Calculated properties

| formula | case | method | result |
|---|---|---|---|
| CsCl-type ScRu | - | r²SCAN | theoretical band gap 0.00 eV |
| tsumoite (BiTe) | Se replacing Te (Se_Te) (site 3 of 3), 16.7% Se-doped | PBE+D4 | theoretical gap between filled and empty levels 0.125 eV |